formula  symmetry  case  method  electronic density of states near the Fermi level (within about 0.4 eV) [states/eV per atom]
2Ha-TaSe2  -  O(Se), 1 out of 16  rVV10  0.650
Zr4NiCu  I422  -  PBEsol  1.146